Calculations on Cu on Zn's site next to Na on Zn's site in wurtzite ZnO (P63mc) (charge -1, spin 1/2, about Cs symmetry, nucleus: Zn with 4 O at 1.95 to 1.98 Å, 3.25 Å from the atom with the most spin, mean of 2 alike) with DD-PBE0 on HSE06 geometries yield an eQV_zz/h (⁶⁷Zn) of 2.52 MHz and a N↑ − N↓ in the atom's Voronoi cell of -0.001 electrons.